r2SCAN run on Ba2Pd3Ag14 (R-3m) finished: formation energy = -0.2 eV per atom
r2SCAN run on MgIn2O4 (1 1 0) (Imma) (remark: may be polar) finished: surface energy = 1.8 J/m²
r²SCANh run on PbLa7GaAl7O24 (R3) finished: volume = 11 Å³ per atom
HSE06 run on Cu4ZrTe4 (I-42m) finished: calculated band gap = 1.9 eV
r2SCAN run on CoIr2 (0 1 5) (Immm) finished: surface energy = 2.5 J/m²
an optimally tuned hybrid (PBE-based) run on Na2MoO4 (Fd-3m) finished: tuned share of exact exchange at short range = 24.3 %, spread of the Wannier function that it's tuned on = 1.06 Å²
HSE06 run on Gd3LuMgSi3O13 (P63) finished: calculated least direct gap = 6.11 eV, density = 6.37 g/cm³, energy above competing phases = 32 meV/atom
r²SCAN+rVV10 run on NaGaSe2 (1 1 0) (I-42d) finished: ionization potential = 5.7 eV
r²SCAN+rVV10 run on Li2MgGeSe4 (Pmn21), (010) surface finished: surface energy = 0.3 J/m²
HSE06 run on LaBi3O6 (Ia-3) finished: calculated band gap = 3.7 eV
r2SCAN run on TlPdSe2 (Cmcm) finished: density = 7.42 g/cm³, cohesive energy = 3.13 eV/atom, states at Fermi level = 0.239 per eV per atom
HSE06 run on Hf2B2O7 (P-1) finished: calculated least direct gap = 5.96 eV
r²SCAN+U+rVV10 run on TaVO5 (P2/c), (010) surface finished: surface energy = 0.8 J/m²
r²SCAN+rVV10 run on Na3Nb2O4 (P-3m1) finished: formation energy = -2.2 eV per atom
r2SCAN run on LuTiSi (0 0 1) (P4/nmm) finished: surface energy = 1.0 J/m²
r2SCAN run on BaCu2O4 (Pnma) finished: formation energy = -1.4 eV per atom